{"formula": "monoclinic HfO2", "sg": "P21/c", "case": "interstitial Mo, charge -1, spin 1/2, about C1 symmetry, nucleus: O with 4 Hf at 2.12 to 2.33 Å and 1 Mo at 2.36 Å, 2.36 Å from the atom with the most spin", "xc": "r2SCAN on HSE06 geometries", "remark": "in a test radical the isotropic part was over 25% off the all-electron value", "isotropic hyperfine parameter a for ¹⁷O [MHz]": -14.4, "anisotropic part b of the ¹⁷O hyperfine interaction (A∥ = a_iso + 2b) [MHz]": 1.07}
{"formula": "monoclinic zirconium(IV) oxide", "sg": "No. 14", "case": "substitutional Ge on the Zr site, charge +1, spin 1/2, about C1 symmetry, nucleus: O with 1 Ge at 1.88 Å and 2 Zr at 2.15 to 2.28 Å, 2.62 Å from the atom with the most spin", "xc": "r2SCAN on HSE06 geometries", "remark": "in a test radical the isotropic part was over 25% off the all-electron value", "isotropic hyperfine parameter a for ¹⁷O [MHz]": -5.23, "anisotropic part b of the ¹⁷O hyperfine interaction (A∥ = a_iso + 2b) [MHz]": -8.13}
{"formula": "α-quartz SiO2", "sg": "P3221", "case": "Ge on Si's site next to Ge on Si's site, charge -1, spin 1/2, about C1 symmetry, nucleus: O with 2 Ge at 1.72 to 1.92 Å, 1.92 Å from the atom with the most spin", "xc": "DD-PBE0 on HSE06 geometries", "remark": "this charge is never the stable one", "isotropic hyperfine parameter a for ¹⁷O [MHz]": -141, "anisotropic part b of the ¹⁷O hyperfine interaction (A∥ = a_iso + 2b) [MHz]": -43.8, "net spin within the atom's Voronoi cell [electrons]": 0.253}
{"formula": "sapphire (aluminum(III) oxide)", "case": "defect pair of substitutional N on the O site and a missing Al atom, charge -3, spin 1/2, about C1 symmetry, nucleus: O with 4 Al at 1.83 to 1.97 Å, 2.67 Å from the atom with the most spin", "xc": "DD-PBE0 on HSE06 geometries", "isotropic hyperfine parameter a for ¹⁷O [MHz]": -8.97, "anisotropic part b of the ¹⁷O hyperfine interaction (A∥ = a_iso + 2b) [MHz]": -2.84, "¹⁷O quadrupole coupling constant [MHz]": 2.19, "net spin within the atom's Voronoi cell [electrons]": 0.016}
{"formula": "indium gallium zinc oxide", "sg": "No. 10", "case": "defect pair of a missing In atom and H in an interstitial position, Ga and Zn ordered in rows, charge -1, spin 1/2, on the In site with 6 O at a mean 2.19 Å, about Cs symmetry, nucleus: O with 1 Zn at 2.02 Å and 2 In at 2.22 to 2.23 Å, with the most spin", "xc": "PBEsol on HSE06 geometries", "isotropic hyperfine parameter a for ¹⁷O [MHz]": -20.3, "anisotropic part b of the ¹⁷O hyperfine interaction (A∥ = a_iso + 2b) [MHz]": -81.0, "¹⁷O quadrupole coupling constant [MHz]": -8.07, "net spin within the atom's Voronoi cell [electrons]": 0.566}
{"formula": "ordered Hf0.5Zr0.5O2", "sg": "No. 7", "case": "substitutional Cu on the Hf site, polar orthorhombic phase, Hf and Zr in alternate (001) planes, charge 0, spin 3/2, about C1 symmetry, nucleus: O with 1 Cu at 1.98 Å, 1 Hf at 2.12 Å and 2 Zr at 2.14 to 2.27 Å, 1.98 Å from the atom with the most spin", "xc": "HSE", "remark": "a lower, rearranged state exists", "isotropic hyperfine parameter a for ¹⁷O [MHz]": -19.0, "anisotropic part b of the ¹⁷O hyperfine interaction (A∥ = a_iso + 2b) [MHz]": -11.3, "¹⁷O quadrupole coupling constant [MHz]": -3.34, "quadrupolar asymmetry parameter η_Q": 0.31, "net spin within the atom's Voronoi cell [electrons]": 0.191, "l = 0 projected spin population in the atom's PAW sphere [electrons]": 0.008}